DFT results

HSE06-D3//r2SCAN+rVV10 gives N2H4 adsorbed on hydroxylated wurtzite ZnO(10-10), with 3.0 terminal OH, 3.0 bridging OH and 3.0 H2O per nm² (coverage 0.75 per nm², intact) (remark: not checked against measurements) an adsorbate binding energy Eb (more negative = stronger binding) of -0.72 eV. ωB97M-V/SMD//B3LYP-D4 predicts that the second transition state in the aqueous cleavage of the Si-Si bond of SiF3-SiH3 (a cluster model of silicon) by F⁻ (3 further explicit waters, etchant at 1 mol/L, associative path; at this point: Si-O forms) has a Wiberg bond order (WBO) of the silicon–silicon bond to the leaving group of 0.88, an intrinsic atomic orbital partial charge on the central silicon atom of 1.68 e, an intrinsic atomic orbital (IAO) charge of the departing silicon of 0.26 e and a WBI(Si–O, forming) of 0.11. PBEsol ΔSCF on r2SCAN+rVV10 geometries gives a surface Ti atom (bonded to 8 Si, and to 5 C of the adsorbate; 0.5 Å above the adsorbate-free surface's top heavy atom) beside intact adsorbed CoCp2 on pristine (001) facet of C54-type TiSi2 (adsorbed at a surface density of 0.64 × 10¹⁴ per cm²) (remark: its lab check passed, but had no case like this; the thin slab distorts; the surface is metastable, as it has a lower form; partly dissociated, with a bond stretched by over 18%) a titanium 2p3/2 core-electron binding energy shift (ΔCEBE) from the same level in the substrate of 1.01 eV. rev-vdW-DF2 predicts that pseudomorphic W on Mo(110) (remark: the same calculation in r2SCAN+rVV10 missed its lab check on wetting) has a film growth energy per atom for ML 1 with unstrained bulk metal as the reference (negative sign = wetting) of 0.14 eV, a formation energy per atom of monolayer 2 relative to the unstrained bulk metal of 0.03 eV, a formation energy per atom of monolayer 3 relative to the unstrained bulk metal of 0.02 eV, a change in surface energy on adding the first monolayer, relative to the bulk metal of 0.32 J/m2, an Eb per atom at 1 ML vs. free atoms (positive = bound) of 8.59 eV and a ΔE_bury per atom (first ML beneath one substrate layer) of -0.13 eV.